First-principles data

tetragonal LiRbSe (P4/nmm, #129), Li(Se)^{×}, supercell of 24 atoms by PBEsol+D3(BJ) => M_tot per cell 1 μB, highest spin moment of any atom 0.109 μB
trigonal TaZrHfSe6 (P3m1, #156), Te(Se) (site 2 of 6), 1 out of 24 by rVV10 => average DOS within approximately ±0.4 eV of the Fermi level 0.320 states/eV per atom
beta-molybdenum disilicide, Rh(Si), 1 out of 18 by revTPSS (remark: doubtful: it includes the strain energy of another functional's geometry) => ΔE_sub 1.3 eV
tetragonal PtRh2Ir(110) surface (P4/mmm, #123), 7.6 Å thick layer by DFT (r2SCAN) => work function Φ 5.4 eV
trigonal IrSF (P3m1, #156), 2D form, thickness 1 layer by EV93 (remark: doubtful) => VBM depth below vacuum 5.4 eV
tetragonal Ga3PtLa(100) surface (I4mm, #107), 4.3 Å thick layer by DFT (r2SCAN) => surface energy γ 1.2 J m⁻²
Rb2ZnTe2 (Ibam) by DD-RSH-CAM => theoretical largest gap near E_F 3.591 eV, theoretical occupied-unoccupied gap 3.591 eV
hexagonal AuPt(10-10) surface (P63/mmc, #194), 7.3 Å thick layer by DFT (PBEsol) => work function Φ 5.6 eV